Cd2Pb2Se3Te (space group P3m1, #156); WC; calculated Eg: 0.6 eV
Zr2Ti2IrCu (space group P4/mmm, #123); PBEsol; average volume per atom: 17 Å3/atom
MoAg2 (space group Immm, #71); WC (remark: doubtful); net magnetic moment μ: 0.3 μB/atom
Al3Ga4N4P3 (space group Imm2, #44); r²SCAN+rVV10; average volume per atom: 15 Å3/atom
Co5Ni (space group Cmmm); HSEsol; net magnetic moment μ: 1.7 μB/atom
In3AlP4 (space group R-3m), -1.5% uniaxial strain along [0001]; PBEsol; N(E) within ~0.2 eV of EF: 0.463 states/eV per atom; energy relative to the unstrained structure: 1.228 meV per atom; uniaxial stress (+ tensile, − compressive): -1.241 GPa
NbS (niobium monosulfide) (space group P-6m2, #187), +0.75% uniaxial strain along [1-100]; PBEsol+DMFT; largest screened d-shell local moment in the paramagnetic phase: 0.103 Bohr magnetons; instantaneous d-shell moment (maximum over sites): 1.719 Bohr magnetons; ratio of the quasiparticle effective mass to the band mass: 1.120
Ru5CoNi2 (space group I4/mmm, #139); PET-OMat-S (machine-learned potential); bulk modulus B0: 251 GPa
Ba2MnMoO6 (space group Fm-3m, #225); LDA; calculated Eg: 0.0 eV
Cd2Zn2Hg2S3Se3 (space group P1, #1), P1 order with 50% unlike pairs; r2SCAN; relative energy E_rel (reference: Cm ordering): -0.891 meV per atom
CSe2 (space group Cmce); r²SCAN+rVV10; ρ_calc: 3.329 g cm⁻³; average nearest-neighbor distance ⟨dNN⟩: 1.694 Å; lattice parameter a: 6.564 Å; unit cell dimension b: 5.807 Å; c: 8.898 Å; shortest distance between carbon and a neighbouring atom: 1.694 Å
CsClF2 (space group R-3m); SCAN (remark: doubtful: it includes the strain energy of another functional's geometry); formation energy from the elements: -1.8 eV/atom